DFT results

crystal & space group & theory & lowest zone-center optical phonon frequency (negative if imaginary) [cm⁻¹] & average high-frequency dielectric constant & long-wavelength index of refraction (isotropic average) & birefringence n∥ − n⊥ relative to the optic axis \\
\hline
half-Heusler titanium cobalt antimonide & F-43m & PBEsol & 238.3 & 19.84 & 4.454 & 0.000 \\